{"compound": "orthorhombic CaCl2", "space_group": "#58", "system": "bismuth incorporated on the calcium sublattice, site fraction 1/8", "method": "r2SCAN", "net spin moment of the cell [μB]": 1, "largest spin moment on one atom [μB]": 0.457}
{"compound": "La3AgAl3Ge2", "space_group": "#157", "system": "neutral vacant aluminum site, relative to the pure elements, supercell of 27 atoms", "method": "MACE-MPA-0 (machine-learned potential)", "formation energy [eV]": 0.96}
{"compound": "CoRh3Sb8", "space_group": "P1", "method": "PBEsol", "formation energy [eV/atom]": -0.42}
{"compound": "Sn2BiSbSe4S", "space_group": "#8", "method": "PET-OMAD-S+D3(BJ) (machine-learned potential)", "volume [Å³/atom]": 26.1}
{"compound": "ZnGeS3", "space_group": "#148", "method": "rev-vdW-DF2", "volume [Å³/atom]": 19.3}
{"compound": "SrNi4Ga2", "space_group": "#140", "system": "(101) surface plane, film 13.1 angstroms in thickness", "method": "MS0", "density of states within about 0.2 eV of the Fermi level [states/eV per atom]": 0.743}
{"compound": "Sc2TeS", "space_group": "P63/mmc", "system": "(11-20) surface, 9.5 Å film", "method": "r²SCAN+SOC", "remark": "doubtful: it includes the strain energy of another functional's geometry", "surface energy [J/m2]": 0.95}
{"compound": "SnSi3CGe3", "space_group": "#25", "system": "phosphorus incorporated on the carbon sublattice, site fraction 1/4", "method": "PBEsol", "substitution energy [eV]": -1.84}
{"compound": "Rh3Zn2Sb", "space_group": "#164", "system": "(11-20) surface plane, film 6.5 angstroms in thickness", "method": "r²SCAN+SOC", "calculated band gap [eV]": 0.00}
{"compound": "La2Cu3Ge", "space_group": "Fmmm", "system": "neutral Cu vacancy (site 2 of 2), 36-atom cell, from the pure elements", "method": "r2SCAN", "formation energy [eV]": 0.84}
{"compound": "Ag5Sn", "space_group": "#65", "system": "(010) surface plane, film 12.1 angstroms in thickness", "method": "PBEsol", "density of states within about 0.2 eV of the Fermi level [states/eV per atom]": 0.389}
{"compound": "SrLa2ZrO6", "space_group": "R3", "system": "V substituting for Zr, 1 in 4", "method": "PBEsol+U", "net spin moment of the cell [μB]": 1, "largest spin moment on one atom [μB]": 0.973}
{"compound": "Y2CrCo2Al", "space_group": "C2/m", "method": "PBEsol", "density of states within about 0.4 eV of the Fermi level [states/eV per atom]": 1.175, "spin polarisation near the Fermi level [%]": 5.90, "largest spin moment on one atom [μB]": 1.885}
{"compound": "CoAuSn2", "space_group": "#164", "system": "copper incorporated on the gold sublattice, 25% Cu doping", "method": "r²SCAN-L", "density of states within about 0.4 eV of the Fermi level [states/eV per atom]": 0.614}
{"compound": "MgCo", "space_group": "#227", "system": "neutral cobalt on the magnesium site, cobalt-rich, 24 atoms/cell", "method": "PBEsol", "formation energy [eV]": 0.69}
{"compound": "Hf2Cu3Ga", "space_group": "#69", "system": "silver incorporated on the copper sublattice (site 1 of 2), 8.33% Ag doping", "method": "PBEsol", "density of states within about 0.4 eV of the Fermi level [states/eV per atom]": 0.643}
{"compound": "PdNi4", "system": "(100) film, about 7 Å thick ({211} on the underlying cubic axes), with Co for the outermost Ni", "method": "N12", "magnetic moment [μB/atom]": 0.78}
{"compound": "CsRhSe2", "space_group": "#164", "system": "neutral vacant cesium site, 36 atoms per supercell", "method": "HLE16", "remark": "doubtful", "net spin moment of the cell [μB]": 0.988}
{"compound": "Mn2Bi3", "system": "thin (0001)-oriented layer, around 9 Å in thickness", "method": "PBEsol", "magnetic moment [μB/atom]": 1.29}
{"compound": "ZrPd2Sb", "space_group": "P63/mmc", "system": "(10-10) surface, 3.8 Å film", "method": "BEEF-vdW", "density of states within about 0.2 eV of the Fermi level [states/eV per atom]": 0.837}
{"compound": "MgHf2In3", "space_group": "P4/mmm", "system": "(110) surface, 6.6 Å film", "method": "MACE-MPA-0 (machine-learned potential)", "surface energy [J/m2]": 0.98}
{"compound": "Nb4AuZnC2", "space_group": "#187", "method": "MS-B86bl", "density of states within about 0.4 eV of the Fermi level [states/eV per atom]": 0.469}
{"compound": "Mg8ScPt6", "space_group": "#148", "system": "(10-11) surface plane, film 12.3 angstroms in thickness", "method": "rVV10", "work function [eV]": 3.87}
{"compound": "In3NAsSb", "space_group": "#8", "system": "(010) surface plane, film 4.1 angstroms in thickness", "method": "LDA", "remark": "doubtful: it includes the strain energy of another functional's geometry", "surface energy [J/m2]": 0.52}